Simulation summary

| Compound | Symmetry | System | Method | Ionization energy [eV] |
|---|---|---|---|---|
| Cd₂SeTe | Cm, monoclinic | (010) surface plane, 8.9 Å film | HSE06 | 6.02 |
| KCNS | - | (010) film, about 13 Å thick, with Se for the outermost S | HSE06@PBE | 6.55 |
| SiSTe | P2₁/c, monoclinic | sheet, 2 layers | vdW-DF-cx | 5.42 |
| GaAlPSb | Cm, monoclinic | (010) surface plane, 8.2 Å film | r²SCAN | 5.10 |
| KGaSe₂ | C2/c, monoclinic | (001) surface plane, 21.4 Å film | LDA | 5.49 |
| NaMoF₆ | Fm3̄m, cubic | (001) surface plane, 8.4 Å film | HSE06 | 7.35 |
| ThOHCl | R3̄m, rhombohedral | sheet, 3 layers | HSE06+D3(BJ) | 8.61 |
| Ag₂TlAsS₄ | I222, orthorhombic | (010) surface plane, 10.2 Å film | SCAN+rVV10 | 5.43 |